AlTi₂TaB [P4/mmm, tetragonal] was studied in DFT (PBEsol), where its bulk elastic modulus equals 157 GPa.